DFT results

amorphous Ga-Zn-O with Ga:Zn = 5:1, O atom (bonded to 3 Ga at 1.81 to 2.10 Å), sample 3, generated by quenching, no defect introduced by LAK on r2SCAN geometries (remark: such values missed their lab check; a learned potential made the glass) -> quadrupole coupling C_Q of ¹⁷O 4.81 MHz
amorphous 3:2:1 indium-gallium-zinc oxide, O atom (bonded to 2 Ga and 1 Zn; 3.80 Å from the defect) at interstitial H (charge -1; as H on metal; nearest metals In at 1.8 Å, In at 1.9 Å, In at 2.7 Å, In at 3.0 Å and Zn at 3.2 Å) by HSE06 on r2SCAN geometries (remark: such values missed their lab check; a learned potential made the glass; usually not the lowest form at this charge) -> quadrupole coupling C_Q of ¹⁷O 5.62 MHz
amorphous In-Ga-O with In:Ga = 2:1, O atom (bonded to 3 In and 1 Ga at 1.94 to 2.32 Å), sample 6, generated by quenching, no defect introduced by r2SCAN with semicore states (remark: such values missed their lab check; a learned potential made the glass) -> quadrupole coupling C_Q of ¹⁷O -2.67 MHz
amorphous In-Zn oxide (In:Zn = 1:3), O atom (bonded to 2 In and 2 Zn; 3.15 Å from the defect) at an O vacancy (charge +2; the missing O was bonded to 1 In and 3 Zn; nearest metals Zn at 2.3 Å, Zn at 2.3 Å, Zn at 2.5 Å, In at 2.5 Å and Zn at 3.1 Å) by LAK on r2SCAN geometries (remark: such values missed their lab check; a learned potential made the glass; includes a lasting rearrangement of the glass) -> quadrupole coupling C_Q of ¹⁷O 1.52 MHz
amorphous Ga2O3, O atom (bonded to 3 Ga; 2.36 Å from the defect) at an O vacancy (charge +2; the missing O was bonded to 3 Ga; nearest metals Ga at 1.9 Å, Ga at 2.1 Å, Ga at 2.4 Å, Ga at 3.5 Å and Ga at 3.5 Å) by HSE06 on r2SCAN geometries (remark: such values missed their lab check; a learned potential made the glass) -> quadrupole coupling C_Q of ¹⁷O -4.19 MHz
amorphous 1:4:1 indium-gallium-zinc oxide, O atom (bonded to 2 Ga and 2 Zn; 3.05 Å from the defect) at interstitial H (charge -1; as a hydroxyl; nearest metals Ga at 2.4 Å, Ga at 2.6 Å, Zn at 2.7 Å, Ga at 2.8 Å and In at 3.0 Å) by HSE06 on r2SCAN geometries (remark: such values missed their lab check; a learned potential made the glass; it may ionize in a larger cell; metals trap two of the electrons, and in HSE06 such forms are almost never as stable as charge +1) -> quadrupole coupling C_Q of ¹⁷O 1.48 MHz
amorphous In-Ga oxide (In:Ga = 1:2), O atom (bonded to 4 In; to 3 In without the defect; 3.74 Å from the defect) at an O vacancy holding one H (charge -1; as H on metal; the missing O was bonded to 1 In and 3 Ga; nearest metals Ga at 1.4 Å, Ga at 2.0 Å, Ga at 2.3 Å, In at 3.1 Å and Ga at 3.3 Å) by LAK on r2SCAN geometries (remark: such values missed their lab check; a learned potential made the glass; metals trap two of the electrons, and in HSE06 such forms are almost never as stable as charge +1) -> quadrupole coupling C_Q of ¹⁷O -3.63 MHz
amorphous 5:1:3 indium-gallium-zinc oxide, O atom (bonded to 1 In, 1 Ga and 2 Zn; 3.64 Å from the defect) at an O vacancy holding one H (charge +1; as H on metal; the missing O was bonded to 3 In and 1 Zn; nearest metals Zn at 1.9 Å, In at 2.1 Å, In at 2.2 Å, In at 2.8 Å and Zn at 3.0 Å) by LAK on r2SCAN geometries (remark: such values missed their lab check; a learned potential made the glass) -> quadrupole coupling C_Q of ¹⁷O 2.14 MHz
amorphous Ga-Zn oxide (Ga:Zn = 1:1), O atom (bonded to 1 Ga and 3 Zn; 3.37 Å from the defect) at an O vacancy (charge 0; the missing O was bonded to 2 Ga and 1 Zn; nearest metals Zn at 1.5 Å, Ga at 1.6 Å, Ga at 2.5 Å, Zn at 3.0 Å and Ga at 3.3 Å) by HSE06 on r2SCAN geometries (remark: such values missed their lab check; a learned potential made the glass; the sign means little, as η is near 1) -> quadrupole coupling C_Q of ¹⁷O 2.46 MHz
amorphous 1:2:1 indium-gallium-zinc oxide, O atom (bonded to 2 In and 2 Ga; 2.37 Å from the defect) at an O vacancy with two H 2.2 and 4.7 Å away (charge +2; as one H on metal and a hydroxyl; the missing O was bonded to 2 In, 1 Ga and 1 Zn; the metals nearest to the vacant site are Zn at 2.0 Å, Ga at 2.1 Å, In at 2.5 Å, In at 2.9 Å and Ga at 3.2 Å) by r²SCAN (remark: such values missed their lab check; a learned potential made the glass) -> quadrupole coupling C_Q of ¹⁷O -3.49 MHz, field-gradient asymmetry η 0.70
amorphous In-Ga-O with In:Ga = 1:5, O atom (bonded to 1 In and 2 Ga; 2.62 Å from the defect) at interstitial H (charge +1; as a hydroxyl; nearest metals Ga at 2.4 Å, Ga at 2.5 Å, In at 2.5 Å, Ga at 2.7 Å and Ga at 3.3 Å) by HSE06 on r2SCAN geometries (remark: such values missed their lab check; a learned potential made the glass) -> quadrupole coupling C_Q of ¹⁷O -3.98 MHz
amorphous In-Ga-O with In:Ga = 1:1, O atom (bonded to 2 In and 1 Ga; 3.06 Å from the defect) at an O vacancy (charge 0; the missing O was bonded to 1 In and 2 Ga; nearest metals In at 1.3 Å, Ga at 1.6 Å, In at 3.5 Å, Ga at 3.5 Å and Ga at 3.5 Å) by HSE06 on r2SCAN geometries (remark: such values missed their lab check; a learned potential made the glass; includes a lasting rearrangement of the glass) -> quadrupole coupling C_Q of ¹⁷O 6.29 MHz
amorphous Ga-Zn-O with Ga:Zn = 2:1, O atom (bonded to 2 Ga and 1 Zn; 2.64 Å from the defect) at an O vacancy (charge +2; the missing O was bonded to 3 Ga and 1 Zn; nearest metals Ga at 2.4 Å, Ga at 2.4 Å, Ga at 2.5 Å, Zn at 2.7 Å and Zn at 3.0 Å) by r²SCAN (remark: such values missed their lab check; a learned potential made the glass; includes a lasting rearrangement of the glass) -> quadrupole coupling C_Q of ¹⁷O 6.29 MHz, field-gradient asymmetry η 0.30
amorphous-phase In2O3, O atom (bonded to 4 In; 3.20 Å from the defect) at interstitial H (charge -1; as a hydroxyl; nearest metals In at 2.5 Å, In at 2.6 Å, In at 2.8 Å, In at 2.8 Å and In at 3.0 Å) by r²SCAN (remark: such values missed their lab check; a learned potential made the glass; it may ionize in a larger cell; metals trap two of the electrons, and in HSE06 such forms are almost never as stable as charge +1; includes a lasting rearrangement of the glass) -> quadrupole coupling C_Q of ¹⁷O -2.23 MHz, field-gradient asymmetry η 0.17
amorphous In-Zn-O with In:Zn = 5:1, O atom (bonded to 3 In; to 3 In and 1 Zn without the defect; 1.53 Å from the defect) at interstitial H (charge +1; as a hydroxyl; nearest metals Zn at 2.5 Å, Zn at 2.5 Å, In at 2.7 Å, In at 2.7 Å and In at 2.8 Å) by r²SCAN (remark: such values missed their lab check; a learned potential made the glass) -> quadrupole coupling C_Q of ¹⁷O 2.55 MHz, field-gradient asymmetry η 0.80
amorphous In-Ga-Zn oxide (In:Ga:Zn = 4:1:1), O atom (bonded to 1 In, 1 Ga and 2 Zn; 3.61 Å from the defect) at interstitial H (charge +1; as a hydroxyl; nearest metals Zn at 2.4 Å, Zn at 2.5 Å, In at 2.6 Å, Ga at 2.6 Å and Ga at 2.8 Å) by LAK on r2SCAN geometries (remark: such values missed their lab check; a learned potential made the glass) -> quadrupole coupling C_Q of ¹⁷O -2.75 MHz
amorphous 10:1:1 indium-gallium-zinc oxide, O atom (bonded to 3 In and 1 Ga at 1.86 to 2.36 Å), sample 5, generated by quenching, no defect introduced by r2SCAN with semicore states (remark: such values missed their lab check; a learned potential made the glass) -> quadrupole coupling C_Q of ¹⁷O 2.41 MHz
amorphous 5:1:6 indium-gallium-zinc oxide, O atom (bonded to 3 In; 3.34 Å from the defect) at two interstitial H from a split H2 (charge 0; as one H on metal and a hydroxyl; the metals nearest to either H are Zn at 1.7 Å, Zn at 1.8 Å, In at 2.7 Å, Zn at 2.7 Å and Zn at 2.7 Å) by LAK on r2SCAN geometries (remark: such values missed their lab check; a learned potential made the glass) -> quadrupole coupling C_Q of ¹⁷O 5.05 MHz
amorphous Ga-Zn-O with Ga:Zn = 1:2, O atom (bonded to 2 Ga and 1 Zn; 2.86 Å from the defect) at an O vacancy (charge 0; the missing O was bonded to 1 Ga and 2 Zn; nearest metals Ga at 1.5 Å, Zn at 1.5 Å, Zn at 1.9 Å, Ga at 3.0 Å and Zn at 3.3 Å) by HSE06 on r2SCAN geometries (remark: such values missed their lab check; a learned potential made the glass) -> quadrupole coupling C_Q of ¹⁷O 4.48 MHz
amorphous In-Ga-Zn oxide (In:Ga:Zn = 2:3:1), O atom (bonded to 2 In and 1 Ga; 2.94 Å from the defect) at an O vacancy holding two H (charge +2; as one H on metal and a hydroxyl; the missing O was bonded to 2 In and 2 Ga; nearest metals Ga at 1.9 Å, Ga at 2.4 Å, In at 2.5 Å, In at 3.0 Å and In at 3.4 Å) by LAK on r2SCAN geometries (remark: such values missed their lab check; a learned potential made the glass) -> quadrupole coupling C_Q of ¹⁷O 4.53 MHz
amorphous Ga-Zn-O with Ga:Zn = 1:5, O atom (bonded to 4 Zn; 3.55 Å from the defect) at an O vacancy holding two H (charge 0; as two H on metals; the missing O was bonded to 1 Ga and 3 Zn; nearest metals Ga at 1.6 Å, Zn at 2.1 Å, Zn at 2.2 Å, Zn at 3.0 Å and Zn at 3.5 Å) by r²SCAN (remark: such values missed their lab check; a learned potential made the glass; includes a lasting rearrangement of the glass) -> quadrupole coupling C_Q of ¹⁷O 3.48 MHz, field-gradient asymmetry η 0.55
amorphous In-Ga-Zn oxide (In:Ga:Zn = 3:1:1), O atom (bonded to 3 In and 1 Zn; 3.33 Å from the defect) at interstitial H (charge -1; as H on metal; nearest metals Zn at 1.6 Å, In at 1.9 Å, In at 3.0 Å, In at 3.4 Å and In at 3.5 Å) by r²SCAN (remark: such values missed their lab check; a learned potential made the glass; usually not the lowest form at this charge) -> quadrupole coupling C_Q of ¹⁷O 2.57 MHz, field-gradient asymmetry η 0.43
amorphous In-Zn-O with In:Zn = 1:2, O atom (bonded to 2 In and 2 Zn; 2.43 Å from the defect) at interstitial H (charge -1; as H on metal; nearest metals Zn at 1.6 Å, In at 1.8 Å, Zn at 2.4 Å, Zn at 2.9 Å and Zn at 3.1 Å) by HSE06 on r2SCAN geometries (remark: such values missed their lab check; a learned potential made the glass; usually not the lowest form at this charge) -> quadrupole coupling C_Q of ¹⁷O -2.62 MHz
amorphous In-Zn-O with In:Zn = 2:1, O atom (bonded to 4 In; 3.85 Å from the defect) at interstitial H (charge -1; as a hydroxyl; nearest metals In at 2.4 Å, In at 2.7 Å, In at 2.7 Å, In at 3.3 Å and In at 3.4 Å) by r²SCAN (remark: such values missed their lab check; a learned potential made the glass; it may ionize in a larger cell; metals trap two of the electrons, and in HSE06 such forms are almost never as stable as charge +1) -> quadrupole coupling C_Q of ¹⁷O 3.05 MHz, field-gradient asymmetry η 0.45
amorphous In-Zn-O with In:Zn = 1:5, O atom (bonded to 1 In and 3 Zn; 3.59 Å from the defect) at two interstitial H from a split H2 (charge 0; as one H on metal and a hydroxyl; the metals nearest to either H are Zn at 1.7 Å, Zn at 1.7 Å, Zn at 2.3 Å, Zn at 2.4 Å and Zn at 2.6 Å) by LAK on r2SCAN geometries (remark: such values missed their lab check; a learned potential made the glass) -> quadrupole coupling C_Q of ¹⁷O 1.86 MHz
amorphous In-Ga-O with In:Ga = 3:1, O atom (bonded to 3 In and 1 Ga; 2.34 Å from the defect) at an O vacancy (charge +2; the missing O was bonded to 3 In and 1 Ga; nearest metals In at 2.1 Å, In at 2.2 Å, In at 2.6 Å, Ga at 2.6 Å and In at 3.6 Å) by HSE06 on r2SCAN geometries (remark: such values missed their lab check; a learned potential made the glass) -> quadrupole coupling C_Q of ¹⁷O 3.71 MHz
amorphous 3:1:2 indium-gallium-zinc oxide, O atom (bonded to 3 In; 3.06 Å from the defect) at interstitial H (charge +1; as a hydroxyl; nearest metals Ga at 2.3 Å, In at 2.7 Å, In at 2.7 Å, In at 2.9 Å and In at 2.9 Å) by HSE06 on r2SCAN geometries (remark: such values missed their lab check; a learned potential made the glass; includes a lasting rearrangement of the glass) -> quadrupole coupling C_Q of ¹⁷O 3.27 MHz